Computed values

formula  symmetry  method  volume [Å^3/atom]
lutetium niobium oxide (LuNbO4)  P-4m2, no. 115  PET-MAD-S 1.6 (machine-learned potential)  11
lanthanum lutetium aluminum oxide (LaLuAl2O6)  P-3m1, no. 164  MACE-MPA-0+D3(BJ) (machine-learned potential)  12